DFT results

Task: estimate the PBEsol ΔSCF on r²SCAN+rVV10 geometries result for a C atom (in C6H20HfN3O3Sn; bonded to 3 H and N; C-N 1.47 Å; one of 2 alike) of the adsorbed product of the step Sn-O-H* + Hf(NMe2)4 → Sn-O-Hf(NMe2)3* + HNMe2 (earlier: SnCl4 binds at O-H and loses Cl as HCl, then H2O replaces the grafted group's Cl with OH, releasing HCl (three times)) on silanol-terminated SiO$_2$ (α-cristobalite, (101) face) with 4.9 single ≡Si–OH sites per nm² (adsorption density 0.61 nm⁻²) (remark: not checked against measurements; the product may have lower forms).
Answer: C 1s binding energy shift relative to C bonded to 3 H and one N in gas-phase TDMAH 0.60 eV